Simulation summary

Task: estimate the SevenNet-0 (machine-learned potential) result for the Ir-Pt compound IrPt4 (I4/m, #87).
Answer: V/N 15.5 Å3/atom

Q: What does HSE06 give for the Mg-Ru-In-Ga compound Mg2RuIn2Ga (C2/m, #12)?
A: The V/N is 19.5 Å3/atom.